{"compound": "the Σ5 (210)[001] symmetric tilt grain boundary in fcc Ir", "method": "LAK + Landauer transport", "remark": "the same calculation in r2SCAN missed its lab check", "specific resistance [fΩ m²]": 0.487, "mean probability of electron backscattering at the interface [%]": 49.6, "conductance per area from the Landauer formula [×10¹⁵ S/m²]": 1.019}
{"compound": "bcc Mo(110) / Al3-terminated C15 Al2Ca(111) junction", "system": "bottom-to-top order, commensurate at 12:3 surface unit cells, ≤2.6% strain, close-packed directions aligned", "method": "r²SCAN + Landauer transport", "remark": "this method missed its lab check on sharp joins of pure metals; an idealized interface", "specific resistance [fΩ m²]": 1.96, "mean electron reflection probability for incidence from the lower Mo [%]": 73.2, "mean electron reflection probability for incidence from the upper Al2Ca [%]": 48.0, "conductance per area from the Landauer formula [×10¹⁵ S/m²]": 0.3086}
{"compound": "the asymmetric 46.8° grain boundary (1 -12 8)/(14 -3 2) (Σ19) in fcc Cu", "method": "r²SCAN + Landauer transport", "remark": "this method missed its lab check", "specific resistance [fΩ m²]": 0.123, "mean electron reflection probability for incidence from the (1 -12 8) grain [%]": 13.7, "mean electron reflection probability for incidence from the (14 -3 2) grain [%]": 11.0, "conductance per area from the Landauer formula [×10¹⁵ S/m²]": 1.004}
{"compound": "a fault with a vector of about [0.44 -0.38 0.5], which began as the Al-rich antiphase boundary on (2 1 0) with displacement vector 1/2[1 -1 1] in CsCl-type OsAl", "method": "PBEsol + spin-orbit coupling + Landauer transport", "remark": "the same calculation in r2SCAN missed its lab check on pure metals' clean boundaries; it slid to another displacement vector as it relaxed", "specific resistance [fΩ m²]": 2.10, "mean probability of electron backscattering at the interface [%]": 72.3, "conductance per area from the Landauer formula [×10¹⁵ S/m²]": 0.3433}